First-principles data

| formula | space group | system | functional | remark | result |
|---|---|---|---|---|---|
| ordered In0.75Al0.25As | Cm, No. 8 | - | HSE | - | calculated largest energy gap near the Fermi level 0.784 eV; calculated energy gap between occupied and unoccupied states 0.784 eV |
| ScTi2Zn6 | P6/mmm, No. 191 | (10-10) surface plane, film thickness 6.4 Å | rev-vdW-DF2 | doubtful: it includes the strain energy of another functional's geometry | γ_surf 1.70 J m⁻² |